Relaxed structures from a DFT study of these cases:
- H2 adsorbed on amorphous WO3 with 4.1 OH per nm² (a model of tungsten's native oxide), carrying the product of O-H* + MoCp2H2 → O-MoH2(C5H5)* + CpH
- the reaction MoH2(C5H5)* + H2 → MoH3(C5H5)* + H* (with that H on an atom that held the fragment) on amorphous WO3 with 4.1 OH per nm² (a model of tungsten's native oxide), carrying the product of O-H* + MoCp2H2 → O-MoH2(C5H5)* + CpH
- the reaction MoH2(C5H5)* + H2 → MoH3* + CpH on amorphous WO3 with 4.1 OH per nm² (a model of tungsten's native oxide), carrying the product of O-H* + MoCp2H2 → O-MoH2(C5H5)* + CpH

They can include metastable forms and reference structures, such as a clean host or a free molecule. Learned potentials proposed many of the starting structures, and made any amorphous part.

A slab (C5H14MoO75W24), relaxed in r2SCAN+rVV10 with the first 41 atoms held:
119
Lattice="13 0 0 -6.5 11.2583 0 0 0 30" pbc="T T F"
O 9.265 6.312 6
O 4.03 7.802 6.834
O 5.082 1.396 6.901
O 6.802 7.093 6.996
W 8.525 6.497 7.505
O 9.619 2.319 7.848
W 5.19 7.299 7.954
O -4.59 11.031 8.09
O 8.461 4.839 8.161
O -3.351 7.589 8.39
W 5.209 1.922 8.495
O -0.436 8.037 8.542
O 4.078 3.421 8.591
O 6.772 2.964 8.651
O 0 2.267 8.779
O 4.562 5.848 8.786
O 1.914 5.646 9.039
W 8.707 3.062 9.056
O 5.324 8.605 9.173
O 6.236 0.538 9.312
O -2.498 9.728 9.434
O 3.776 1.086 9.534
O 7.17 6.813 9.628
W -1.751 8.041 9.59
W 3.144 4.679 9.686
W -3.952 10.958 9.659
O -5.116 9.355 10.006
O -2.032 6.262 10.066
O 8.383 1.628 10.191
O 9.856 3.882 10.182
O 2.038 3.284 10.321
W 0.402 2.379 10.408
O 1.269 0.734 10.642
W 6.707 8.163 10.662
O -0.513 4.042 10.75
W 7.045 0.512 11.014
O 11.819 1.503 11.228
O 2.555 7.682 11.188
O 1.342 10.29 11.179
O 3.686 5.254 11.292
O -0.996 8.367 11.286
O 5.694 9.821 11.38
W -1.93 4.939 11.457
O 5.242 7.282 11.63
O 5.369 0.201 11.741
O -3.507 10.397 11.776
O 9.207 5.741 11.944
O 7.68 7.841 12.204
W 5.1 11.249 12.233
O -1.004 6.114 12.448
W 3.581 7.03 12.355
O 7.251 1.649 12.536
O 3.231 1.689 12.658
O 3.443 10.987 12.735
O 10.615 3.775 12.812
W 3.877 0.14 12.94
O 0.599 2.862 12.982
W -0.724 8.176 13.165
W 8.806 6.761 13.346
O -2.751 7.786 13.27
O 1.001 8.667 13.376
O 2.41 5.971 13.512
O 3.571 8.435 13.583
O 12.542 0.081 13.708
O -1.356 9.724 13.661
O 7.259 5.807 14.059
O 5.292 0.915 14.25
O 4.678 5.863 14.162
W 6.805 1.836 14.345
O 8.616 2.855 14.369
O 6.094 3.439 14.448
O 9.742 5.571 14.534
W 2.418 9.76 14.459
O -3.708 10.895 14.517
O 1.429 11.249 14.48
W 0.685 3.254 14.661
W 10.134 3.694 14.713
O -0.694 7.162 14.809
O 8.224 8.162 14.845
O 2.571 3.493 14.853
O -0.946 4.058 14.937
H -1.462 6.567 14.888
O 10.85 1.822 15.024
W 3.089 5.306 15.151
O 3.968 10.441 15.345
W 6.115 5.416 15.431
H 0.464 5.839 15.417
O 0.389 1.766 15.613
O 1.089 5.095 15.571
W -4.629 9.764 15.597
W 11.764 0.465 15.789
O 1.832 8.955 15.865
O 6.736 10.406 16.069
O 4.466 4.654 16.213
H 2.341 7.547 16.225
O 7.08 1.767 16.262
O 2.91 6.725 16.289
O 6.245 6.826 16.375
H 7.143 3.367 16.577
O 9.838 3.953 16.569
H 7.65 1.109 16.679
O 7.226 4.361 16.661
O -3.731 9.545 17.033
O 11.439 0.722 17.437
H -4.217 7.424 17.753
H 1.922 10.913 17.819
H 8.946 0.168 17.959
Mo 8.908 4.514 18.088
C 8.774 6.71 18.563
H 6.604 6.304 18.847
H 8.008 3.323 18.851
H 9.853 3.47 18.979
H -2.047 6.408 18.989
C 7.621 6.133 19.167
C -3.075 6.172 19.215
C 8.046 5.252 20.183
C 9.47 5.264 20.212
H 7.409 4.652 20.81
H 10.093 4.705 20.889

A slab (C5H14MoO75W24), relaxed in r2SCAN+rVV10 with the first 41 atoms held:
119
Lattice="13 0 0 -6.5 11.2583 0 0 0 30" pbc="T T F"
O 9.265 6.312 6
O 4.03 7.802 6.834
O 5.082 1.396 6.901
O 6.802 7.093 6.996
W 8.525 6.497 7.505
O 9.619 2.319 7.848
W 5.19 7.299 7.954
O -4.59 11.031 8.09
O 8.461 4.839 8.161
O -3.351 7.589 8.39
W 5.209 1.922 8.495
O -0.436 8.037 8.542
O 4.078 3.421 8.591
O 6.772 2.964 8.651
O 0 2.267 8.779
O 4.562 5.848 8.786
O 1.914 5.646 9.039
W 8.707 3.062 9.056
O 5.324 8.605 9.173
O 6.236 0.538 9.312
O -2.498 9.728 9.434
O 3.776 1.086 9.534
O 7.17 6.813 9.628
W -1.751 8.041 9.59
W 3.144 4.679 9.686
W -3.952 10.958 9.659
O -5.116 9.355 10.006
O -2.032 6.262 10.066
O 8.383 1.628 10.191
O 9.856 3.882 10.182
O 2.038 3.284 10.321
W 0.402 2.379 10.408
O 1.269 0.734 10.642
W 6.707 8.163 10.662
O -0.513 4.042 10.75
W 7.045 0.512 11.014
O 11.819 1.503 11.228
O 2.555 7.682 11.188
O 1.342 10.29 11.179
O 3.686 5.254 11.292
O -0.996 8.367 11.286
O 5.694 9.821 11.378
W -1.931 4.938 11.457
O 5.242 7.282 11.631
O 5.37 0.2 11.742
O -3.507 10.397 11.776
O 9.207 5.74 11.946
O 7.68 7.84 12.204
W 5.101 11.248 12.233
O -1.005 6.115 12.448
W 3.581 7.029 12.354
O 7.247 1.655 12.534
O 3.233 1.689 12.659
O 3.444 10.986 12.734
O 10.615 3.775 12.811
W 3.877 0.139 12.941
O 0.602 2.866 12.985
W -0.726 8.175 13.165
W 8.804 6.76 13.349
O -2.752 7.785 13.274
O 0.999 8.665 13.378
O 2.412 5.968 13.511
O 3.569 8.435 13.584
O 12.545 0.076 13.708
O -1.357 9.723 13.661
O 7.257 5.806 14.061
O 4.679 5.865 14.166
O 5.294 0.914 14.25
W 6.807 1.835 14.343
O 8.615 2.854 14.365
O 6.095 3.437 14.462
O 9.739 5.568 14.536
W 2.419 9.76 14.458
O -3.71 10.895 14.517
O 1.431 11.251 14.474
W 0.685 3.257 14.664
W 10.134 3.691 14.714
O -0.695 7.161 14.81
O 8.22 8.164 14.845
O 2.571 3.495 14.86
O -0.947 4.06 14.937
H -1.463 6.567 14.89
O 10.852 1.821 15.012
W 3.089 5.308 15.153
O 3.969 10.442 15.342
W 6.115 5.416 15.436
H 0.462 5.846 15.409
O 0.387 1.765 15.611
O 1.088 5.101 15.565
W -4.632 9.765 15.597
W 11.764 0.467 15.788
O 1.833 8.963 15.867
O 6.733 10.408 16.074
O 4.465 4.658 16.218
H 2.338 7.55 16.229
O 7.09 1.756 16.265
O 2.907 6.729 16.29
O 6.251 6.825 16.382
H 7.15 3.371 16.58
O 9.834 3.94 16.568
H 7.66 1.084 16.653
O 7.232 4.363 16.665
O -3.731 9.546 17.03
O 11.43 0.733 17.432
H -4.096 7.417 17.744
H -0.613 3.478 18.039
H -0.017 3.921 18.094
Mo 8.908 4.509 18.091
C 8.872 6.708 18.559
H 7.968 3.357 18.867
H 6.689 6.391 18.856
H 9.811 3.433 18.984
H -1.96 6.311 18.967
C -2.996 6.125 19.205
C 7.699 6.18 19.171
C 9.519 5.238 20.206
C 8.095 5.285 20.187
H 7.437 4.714 20.821
H 10.123 4.655 20.881

A slab (C5H14MoO75W24), relaxed in r2SCAN+rVV10 with the first 41 atoms held:
119
Lattice="13 0 0 -6.5 11.2583 0 0 0 30" pbc="T T F"
O 9.265 6.312 6
O 4.03 7.802 6.834
O 5.082 1.396 6.901
O 6.802 7.093 6.996
W 8.525 6.497 7.505
O 9.619 2.319 7.848
W 5.19 7.299 7.954
O -4.59 11.031 8.09
O 8.461 4.839 8.161
O -3.351 7.589 8.39
W 5.209 1.922 8.495
O -0.436 8.037 8.542
O 4.078 3.421 8.591
O 6.772 2.964 8.651
O 0 2.267 8.779
O 4.562 5.848 8.786
O 1.914 5.646 9.039
W 8.707 3.062 9.056
O 5.324 8.605 9.173
O 6.236 0.538 9.312
O -2.498 9.728 9.434
O 3.776 1.086 9.534
O 7.17 6.813 9.628
W -1.751 8.041 9.59
W 3.144 4.679 9.686
W -3.952 10.958 9.659
O -5.116 9.355 10.006
O -2.032 6.262 10.066
O 8.383 1.628 10.191
O 9.856 3.882 10.182
O 2.038 3.284 10.321
W 0.402 2.379 10.408
O 1.269 0.734 10.642
W 6.707 8.163 10.662
O -0.513 4.042 10.75
W 7.045 0.512 11.014
O 11.819 1.503 11.228
O 2.555 7.682 11.188
O 1.342 10.29 11.179
O 3.686 5.254 11.292
O -0.996 8.367 11.286
W -1.912 4.962 11.414
O 5.708 9.826 11.374
O 5.366 0.188 11.75
O 5.269 7.292 11.656
O -3.513 10.381 11.791
O 9.265 5.693 12.04
O 7.746 7.837 12.202
W 5.123 11.25 12.237
W 3.584 7.003 12.338
O -0.99 6.108 12.447
O 7.232 1.65 12.537
O 3.234 1.677 12.679
O 3.467 10.97 12.74
O 10.655 3.719 12.811
W 3.882 0.126 12.944
O 0.594 2.9 12.994
W -0.72 8.144 13.176
W 8.747 6.768 13.363
O -2.72 7.665 13.436
O 0.995 8.661 13.367
O 2.413 5.977 13.526
O 3.572 8.413 13.586
O 12.587 0.051 13.708
O -1.391 9.679 13.655
O 7.252 5.793 14.038
O 4.688 5.809 14.146
O 5.306 0.878 14.276
O 8.613 2.84 14.309
W 6.818 1.804 14.357
W 2.436 9.74 14.441
O 6.103 3.408 14.5
O -3.716 10.879 14.53
O 1.443 11.234 14.459
W 10.153 3.667 14.593
W 0.692 3.267 14.675
O 9.674 5.426 14.683
O -0.583 7.15 14.841
O 8.173 8.166 14.85
O 10.884 1.79 14.867
O 2.585 3.485 14.878
O -0.946 4.045 14.98
H -1.394 6.658 15.047
W 3.103 5.296 15.149
O 3.985 10.443 15.348
W 6.115 5.368 15.447
H 0.486 5.863 15.386
O 0.403 1.762 15.606
O 1.102 5.106 15.559
W -4.652 9.767 15.608
W 11.772 0.473 15.75
O 1.863 8.952 15.859
O 6.718 10.428 16.12
O 4.487 4.641 16.234
H 2.37 7.531 16.239
O 7.176 1.755 16.262
O 2.942 6.713 16.295
O 6.207 6.807 16.349
H 7.374 3.419 16.546
H 7.775 1.101 16.635
O 9.913 3.583 16.626
O 7.365 4.411 16.632
O -3.746 9.53 17.032
H 10.396 2.863 17.062
O 11.359 0.913 17.349
H -2.487 5.468 17.909
H 7.886 7.631 17.87
Mo 8.992 4.809 18.109
C 8.125 6.916 18.637
H 8.709 3.273 18.761
H 6.243 5.735 18.809
H 10.256 4.131 18.95
H -2.768 7.401 19.142
C 7.25 5.917 19.15
C -3.632 6.777 19.294
C 7.937 5.176 20.137
C 9.261 5.692 20.218
H 7.542 4.352 20.708
H -2.968 5.353 20.888

A slab (C5H14MoO75W24), relaxed in r2SCAN+rVV10 with the first 41 atoms held:
119
Lattice="13 0 0 -6.5 11.2583 0 0 0 30" pbc="T T F"
O 9.265 6.312 6
O 4.03 7.802 6.834
O 5.082 1.396 6.901
O 6.802 7.093 6.996
W 8.525 6.497 7.505
O 9.619 2.319 7.848
W 5.19 7.299 7.954
O -4.59 11.031 8.09
O 8.461 4.839 8.161
O -3.351 7.589 8.39
W 5.209 1.922 8.495
O -0.436 8.037 8.542
O 4.078 3.421 8.591
O 6.772 2.964 8.651
O 0 2.267 8.779
O 4.562 5.848 8.786
O 1.914 5.646 9.039
W 8.707 3.062 9.056
O 5.324 8.605 9.173
O 6.236 0.538 9.312
O -2.498 9.728 9.434
O 3.776 1.086 9.534
O 7.17 6.813 9.628
W -1.751 8.041 9.59
W 3.144 4.679 9.686
W -3.952 10.958 9.659
O -5.116 9.355 10.006
O -2.032 6.262 10.066
O 8.383 1.628 10.191
O 9.856 3.882 10.182
O 2.038 3.284 10.321
W 0.402 2.379 10.408
O 1.269 0.734 10.642
W 6.707 8.163 10.662
O -0.513 4.042 10.75
W 7.045 0.512 11.014
O 11.819 1.503 11.228
O 2.555 7.682 11.188
O 1.342 10.29 11.179
O 3.686 5.254 11.292
O -0.996 8.367 11.286
W -1.942 4.98 11.428
O 5.729 9.834 11.403
O 5.368 0.145 11.739
O 5.268 7.3 11.655
O -3.52 10.38 11.773
O 9.337 5.63 12.102
O 7.789 7.789 12.16
W 5.139 11.256 12.262
O -0.979 6.107 12.437
W 3.581 7.03 12.355
O 7.189 1.651 12.525
O 3.257 1.676 12.646
O 3.481 10.973 12.738
O 10.688 3.646 12.789
W 3.879 0.119 12.937
O 0.613 2.858 12.965
W -0.711 8.138 13.176
W 8.735 6.75 13.407
O 0.971 8.678 13.361
O 2.396 5.979 13.497
O -2.698 7.57 13.54
O 3.56 8.419 13.598
O -1.441 9.644 13.668
O 12.583 0.044 13.751
O 7.228 5.731 13.963
O 4.674 5.791 14.091
O 5.282 0.845 14.274
O 8.551 2.837 14.252
W 6.813 1.756 14.372
O 7.921 0.008 14.456
W 10.175 3.489 14.525
W 2.482 9.784 14.497
O -3.758 10.886 14.499
W 0.69 3.277 14.637
O 6.064 3.36 14.563
O 10.863 1.777 14.813
O -0.526 7.082 14.819
O 8.094 8.176 14.801
O 2.587 3.491 14.853
O -0.92 4.095 14.908
H -1.305 6.505 14.895
O 9.652 5.305 14.971
W 3.1 5.299 15.122
H 0.536 5.909 15.27
W 6.095 5.331 15.378
O 3.955 10.494 15.372
O 1.114 5.13 15.526
O 0.403 1.797 15.614
W -4.661 9.757 15.593
W 11.841 0.485 15.822
O 1.834 8.972 15.875
O 4.48 4.653 16.215
O 2.947 6.737 16.243
H 2.366 7.554 16.204
O 6.747 10.403 16.189
O 7.198 1.75 16.281
O 6.203 6.774 16.278
H 7.528 3.498 16.506
O 7.484 4.486 16.504
H 7.76 1.039 16.606
O 9.961 3.442 16.596
H -0.734 5.387 16.835
H 8.538 6.812 16.852
H -1.978 7.809 16.866
O -3.706 9.471 16.983
H 10.272 2.685 17.115
Mo 9.385 5.336 17.228
O 11.354 0.968 17.39
C -1.437 5.748 17.565
H 8.128 6.469 17.629
C -2.107 7.001 17.566
H 8.554 4.687 18.511
C -1.9 5.004 18.686
C -2.958 7.024 18.71
H -1.624 3.99 18.931
H -3.612 7.841 18.971
C -2.83 5.797 19.4
H 9.653 5.518 20.303

A slab (C5H14MoO75W24), relaxed in r2SCAN+rVV10 with the first 41 atoms held:
119
Lattice="13 0 0 -6.5 11.2583 0 0 0 30" pbc="T T F"
O 9.265 6.312 6
O 4.03 7.802 6.834
O 5.082 1.396 6.901
O 6.802 7.093 6.996
W 8.525 6.497 7.505
O 9.619 2.319 7.848
W 5.19 7.299 7.954
O -4.59 11.031 8.09
O 8.461 4.839 8.161
O -3.351 7.589 8.39
W 5.209 1.922 8.495
O -0.436 8.037 8.542
O 4.078 3.421 8.591
O 6.772 2.964 8.651
O 0 2.267 8.779
O 4.562 5.848 8.786
O 1.914 5.646 9.039
W 8.707 3.062 9.056
O 5.324 8.605 9.173
O 6.236 0.538 9.312
O -2.498 9.728 9.434
O 3.776 1.086 9.534
O 7.17 6.813 9.628
W -1.751 8.041 9.59
W 3.144 4.679 9.686
W -3.952 10.958 9.659
O -5.116 9.355 10.006
O -2.032 6.262 10.066
O 8.383 1.628 10.191
O 9.856 3.882 10.182
O 2.038 3.284 10.321
W 0.402 2.379 10.408
O 1.269 0.734 10.642
W 6.707 8.163 10.662
O -0.513 4.042 10.75
W 7.045 0.512 11.014
O 11.819 1.503 11.228
O 2.555 7.682 11.188
O 1.342 10.29 11.179
O 3.686 5.254 11.292
O -0.996 8.367 11.286
O 5.697 9.821 11.382
W -1.931 4.939 11.457
O 5.242 7.282 11.63
O 5.37 0.201 11.742
O -3.507 10.397 11.777
O 9.207 5.742 11.944
O 7.678 7.839 12.204
W 5.101 11.249 12.233
O -1.004 6.116 12.447
W 3.581 7.029 12.354
O 7.248 1.654 12.535
O 3.232 1.688 12.662
O 3.444 10.985 12.732
O 10.618 3.777 12.816
W 3.877 0.139 12.942
O 0.601 2.865 12.989
W -0.724 8.176 13.165
W 8.806 6.762 13.347
O -2.753 7.789 13.268
O 1.001 8.664 13.377
O 2.411 5.969 13.512
O 3.571 8.433 13.584
O 12.542 0.086 13.71
O -1.356 9.723 13.662
O 7.26 5.803 14.062
O 4.679 5.861 14.164
O 5.295 0.913 14.251
W 6.808 1.833 14.344
O 8.615 2.86 14.369
O 6.095 3.435 14.464
O 9.742 5.575 14.535
W 2.42 9.759 14.457
O -3.707 10.894 14.519
O 1.432 11.25 14.47
W 0.685 3.256 14.668
W 10.134 3.696 14.716
O -0.697 7.162 14.809
O 8.219 8.163 14.844
O 2.571 3.495 14.863
O -0.946 4.06 14.942
H -1.466 6.568 14.888
O 10.846 1.826 15.03
W 3.087 5.309 15.153
O 3.97 10.442 15.339
W 6.115 5.415 15.434
H 0.461 5.844 15.416
O 0.385 1.768 15.62
O 1.087 5.1 15.571
W -4.631 9.763 15.598
W 11.763 0.467 15.793
O 1.832 8.964 15.867
O 6.735 10.408 16.071
O 4.463 4.661 16.22
H 2.339 7.554 16.229
O 7.097 1.751 16.262
O 2.908 6.732 16.287
O 6.248 6.825 16.378
H 7.142 3.367 16.588
O 9.836 3.962 16.572
H 7.669 1.081 16.651
O 7.22 4.358 16.672
O -3.734 9.54 17.034
O 11.431 0.714 17.439
H 4.415 2.61 17.796
H -4.266 7.43 17.773
Mo 8.909 4.52 18.092
H 4.449 2.035 18.266
C 8.737 6.711 18.578
H 8.026 3.314 18.852
H 6.575 6.266 18.861
H 9.866 3.486 18.982
H -2.079 6.443 19.001
C 7.594 6.11 19.178
C -3.104 6.189 19.228
C 8.034 5.232 20.19
C 9.457 5.268 20.22
H 7.406 4.618 20.813
H 10.09 4.717 20.894

A slab (C5H14MoO75W24), relaxed in r2SCAN+rVV10 with the first 41 atoms held:
119
Lattice="13 0 0 -6.5 11.2583 0 0 0 30" pbc="T T F"
O 9.265 6.312 6
O 4.03 7.802 6.834
O 5.082 1.396 6.901
O 6.802 7.093 6.996
W 8.525 6.497 7.505
O 9.619 2.319 7.848
W 5.19 7.299 7.954
O -4.59 11.031 8.09
O 8.461 4.839 8.161
O -3.351 7.589 8.39
W 5.209 1.922 8.495
O -0.436 8.037 8.542
O 4.078 3.421 8.591
O 6.772 2.964 8.651
O 0 2.267 8.779
O 4.562 5.848 8.786
O 1.914 5.646 9.039
W 8.707 3.062 9.056
O 5.324 8.605 9.173
O 6.236 0.538 9.312
O -2.498 9.728 9.434
O 3.776 1.086 9.534
O 7.17 6.813 9.628
W -1.751 8.041 9.59
W 3.144 4.679 9.686
W -3.952 10.958 9.659
O -5.116 9.355 10.006
O -2.032 6.262 10.066
O 8.383 1.628 10.191
O 9.856 3.882 10.182
O 2.038 3.284 10.321
W 0.402 2.379 10.408
O 1.269 0.734 10.642
W 6.707 8.163 10.662
O -0.513 4.042 10.75
W 7.045 0.512 11.014
O 11.819 1.503 11.228
O 2.555 7.682 11.188
O 1.342 10.29 11.179
O 3.686 5.254 11.292
O -0.996 8.367 11.286
O 5.695 9.821 11.381
W -1.931 4.939 11.457
O 5.242 7.282 11.631
O 5.37 0.2 11.741
O -3.507 10.396 11.773
O 9.207 5.742 11.945
O 7.678 7.84 12.205
W 5.101 11.249 12.233
O -1.006 6.115 12.449
W 3.581 7.03 12.354
O 7.248 1.654 12.535
O 3.232 1.688 12.659
O 3.443 10.987 12.732
O 10.615 3.775 12.813
W 3.876 0.138 12.939
O 0.598 2.863 12.985
W -0.725 8.175 13.165
W 8.805 6.762 13.348
O -2.753 7.788 13.27
O 1 8.665 13.377
O 2.41 5.971 13.513
O 3.57 8.435 13.584
O 12.542 0.083 13.709
O -1.355 9.724 13.66
O 7.259 5.804 14.062
O 5.293 0.914 14.249
O 4.679 5.862 14.164
W 6.807 1.833 14.344
O 8.614 2.857 14.369
O 6.094 3.435 14.462
O 9.742 5.572 14.534
W 2.419 9.76 14.457
O -3.711 10.89 14.511
O 1.43 11.251 14.474
W 0.684 3.256 14.663
W 10.133 3.694 14.714
O -0.696 7.162 14.809
O 8.222 8.162 14.849
O 2.57 3.495 14.853
O -0.946 4.061 14.939
H -1.464 6.567 14.888
O 10.849 1.824 15.026
W 3.088 5.308 15.153
O 3.969 10.442 15.34
W 6.114 5.414 15.433
H 0.463 5.84 15.42
O 0.386 1.768 15.616
O 1.089 5.096 15.573
W -4.629 9.765 15.598
W 11.764 0.466 15.792
O 1.833 8.963 15.867
O 6.736 10.408 16.07
O 4.463 4.655 16.217
H 2.34 7.553 16.229
O 7.088 1.753 16.265
O 2.909 6.73 16.287
O 6.245 6.823 16.379
H 3.591 1.748 16.63
H 7.147 3.369 16.585
O 9.837 3.956 16.569
H 7.655 1.081 16.655
O 7.227 4.361 16.667
O -3.729 9.549 17.033
H 3.554 1.254 17.185
O 11.431 0.717 17.438
H -4.209 7.43 17.749
Mo 8.913 4.523 18.09
C 8.783 6.719 18.563
H 6.613 6.314 18.85
H 8.013 3.335 18.857
H 9.858 3.481 18.981
H -2.038 6.412 18.981
C 7.63 6.143 19.168
C -3.066 6.181 19.213
C 8.056 5.263 20.185
C 9.48 5.274 20.211
H 7.419 4.664 20.814
H 10.104 4.714 20.887

A slab (C5H12MoO75W24), relaxed in r2SCAN+rVV10 with the first 41 atoms held:
117
Lattice="13 0 0 -6.5 11.2583 0 0 0 30" pbc="T T F"
O 9.265 6.312 6
O 4.03 7.802 6.834
O 5.082 1.396 6.901
O 6.802 7.093 6.996
W 8.525 6.497 7.505
O 9.619 2.319 7.848
W 5.19 7.299 7.954
O -4.59 11.031 8.09
O 8.461 4.839 8.161
O -3.351 7.589 8.39
W 5.209 1.922 8.495
O -0.436 8.037 8.542
O 4.078 3.421 8.591
O 6.772 2.964 8.651
O 0 2.267 8.779
O 4.562 5.848 8.786
O 1.914 5.646 9.039
W 8.707 3.062 9.056
O 5.324 8.605 9.173
O 6.236 0.538 9.312
O -2.498 9.728 9.434
O 3.776 1.086 9.534
O 7.17 6.813 9.628
W -1.751 8.041 9.59
W 3.144 4.679 9.686
W -3.952 10.958 9.659
O -5.116 9.355 10.006
O -2.032 6.262 10.066
O 8.383 1.628 10.191
O 9.856 3.882 10.182
O 2.038 3.284 10.321
W 0.402 2.379 10.408
O 1.269 0.734 10.642
W 6.707 8.163 10.662
O -0.513 4.042 10.75
W 7.045 0.512 11.014
O 11.819 1.503 11.228
O 2.555 7.682 11.188
O 1.342 10.29 11.179
O 3.686 5.254 11.292
O -0.996 8.367 11.286
O 5.696 9.821 11.38
W -1.931 4.939 11.457
O 5.242 7.282 11.631
O 5.37 0.201 11.742
O -3.507 10.397 11.776
O 9.206 5.741 11.944
O 7.679 7.84 12.205
W 5.101 11.249 12.232
O -1.005 6.115 12.449
W 3.581 7.028 12.354
O 7.249 1.654 12.535
O 3.232 1.689 12.659
O 3.444 10.986 12.732
O 10.615 3.775 12.813
W 3.877 0.14 12.941
O 0.6 2.863 12.985
W -0.725 8.176 13.165
W 8.805 6.761 13.347
O -2.752 7.787 13.269
O 1 8.665 13.377
O 2.412 5.969 13.514
O 3.571 8.433 13.584
O 12.543 0.083 13.709
O -1.356 9.724 13.661
O 7.261 5.804 14.063
O 4.68 5.861 14.165
O 5.294 0.914 14.25
W 6.808 1.833 14.344
O 8.616 2.856 14.371
O 6.096 3.435 14.461
O 9.744 5.572 14.532
W 2.419 9.759 14.457
O -3.707 10.896 14.518
O 1.432 11.25 14.474
W 0.686 3.256 14.664
W 10.135 3.695 14.713
O -0.696 7.162 14.809
O 8.222 8.163 14.845
O 2.571 3.494 14.856
O -0.945 4.061 14.939
H -1.464 6.567 14.888
O 10.85 1.825 15.026
W 3.09 5.306 15.153
O 3.97 10.442 15.34
W 6.116 5.413 15.434
H 0.465 5.841 15.419
O 0.387 1.768 15.617
O 1.09 5.096 15.573
W -4.63 9.764 15.597
W 11.764 0.466 15.791
O 1.833 8.962 15.867
O 6.736 10.408 16.07
O 4.465 4.656 16.218
H 2.34 7.55 16.229
O 7.09 1.752 16.265
O 2.91 6.729 16.288
O 6.247 6.824 16.379
H 7.149 3.368 16.584
O 9.84 3.961 16.569
H 7.664 1.084 16.652
O 7.227 4.36 16.668
O -3.732 9.545 17.032
O 11.431 0.715 17.437
H -4.288 7.431 17.746
Mo 8.917 4.528 18.089
C 8.73 6.721 18.559
H 8.042 3.323 18.859
H 6.575 6.26 18.869
H 9.884 3.506 18.981
H -2.08 6.476 18.959
C 7.599 6.116 19.177
C -3.099 6.215 19.2
C 8.058 5.25 20.19
C 9.482 5.299 20.204
H 7.443 4.635 20.826
H 10.127 4.759 20.877

A slab (C5H12MoO75W24), relaxed in r2SCAN+rVV10 with the first 41 atoms held:
117
Lattice="13 0 0 -6.5 11.2583 0 0 0 30" pbc="T T F"
O 9.265 6.312 6
O 4.03 7.802 6.834
O 5.082 1.396 6.901
O 6.802 7.093 6.996
W 8.525 6.497 7.505
O 9.619 2.319 7.848
W 5.19 7.299 7.954
O -4.59 11.031 8.09
O 8.461 4.839 8.161
O -3.351 7.589 8.39
W 5.209 1.922 8.495
O -0.436 8.037 8.542
O 4.078 3.421 8.591
O 6.772 2.964 8.651
O 0 2.267 8.779
O 4.562 5.848 8.786
O 1.914 5.646 9.039
W 8.707 3.062 9.056
O 5.324 8.605 9.173
O 6.236 0.538 9.312
O -2.498 9.728 9.434
O 3.776 1.086 9.534
O 7.17 6.813 9.628
W -1.751 8.041 9.59
W 3.144 4.679 9.686
W -3.952 10.958 9.659
O -5.116 9.355 10.006
O -2.032 6.262 10.066
O 8.383 1.628 10.191
O 9.856 3.882 10.182
O 2.038 3.284 10.321
W 0.402 2.379 10.408
O 1.269 0.734 10.642
W 6.707 8.163 10.662
O -0.513 4.042 10.75
W 7.045 0.512 11.014
O 11.819 1.503 11.228
O 2.555 7.682 11.188
O 1.342 10.29 11.179
O 3.686 5.254 11.292
O -0.996 8.367 11.286
O 5.692 9.822 11.374
W -1.93 4.937 11.458
O 5.241 7.285 11.633
O 5.37 0.19 11.741
O -3.509 10.4 11.773
O 9.205 5.734 11.947
O 7.682 7.843 12.205
W 5.1 11.247 12.232
O -1.005 6.116 12.447
W 3.579 7.03 12.356
O 7.231 1.66 12.527
O 3.24 1.694 12.65
O 3.443 10.985 12.733
O 10.625 3.776 12.806
W 3.877 0.142 12.938
O 0.595 2.864 12.985
W -0.733 8.175 13.165
W 8.802 6.754 13.348
O -2.752 7.779 13.267
O 0.993 8.667 13.379
O 2.401 5.969 13.509
O 3.562 8.434 13.586
O 12.548 0.07 13.705
O -1.365 9.722 13.666
O 7.246 5.822 14.052
O 4.668 5.869 14.156
O 5.291 0.921 14.253
W 6.804 1.844 14.34
O 8.616 2.844 14.322
O 6.098 3.448 14.466
O 9.732 5.556 14.536
W 2.407 9.761 14.455
O -3.722 10.904 14.506
O 1.425 11.255 14.47
W 0.679 3.254 14.665
W 10.127 3.674 14.718
O -0.703 7.155 14.809
O 2.565 3.496 14.856
O -0.952 4.057 14.947
H -1.456 6.538 14.863
O 8.255 8.157 14.871
O 10.852 1.81 14.993
W 3.081 5.31 15.148
O 3.961 10.439 15.341
W 6.103 5.435 15.431
H 0.459 5.842 15.415
O 0.385 1.762 15.612
O 1.083 5.097 15.575
W -4.631 9.774 15.598
W 11.76 0.458 15.783
O 1.821 8.969 15.868
O 6.723 10.398 16.067
O 4.462 4.665 16.211
H 2.329 7.555 16.225
O 7.117 1.783 16.258
O 2.9 6.734 16.279
O 6.228 6.853 16.362
O 9.796 3.893 16.544
H 7.69 1.108 16.634
H 7.193 3.416 16.564
O 7.251 4.409 16.657
O -3.729 9.602 17.035
H -3.179 7.301 17.278
O 11.424 0.734 17.424
Mo 8.926 4.64 18.052
C -3.393 6.768 18.193
H 7.433 7.184 18.489
H -1.439 5.792 18.697
C 8.339 6.718 18.847
C -2.476 5.971 18.938
H 7.753 3.916 19.019
H 9.543 3.488 19.073
C 9.814 5.427 20.042
C 8.47 5.903 19.993
H 7.69 5.668 20.697
H 10.228 4.785 20.802
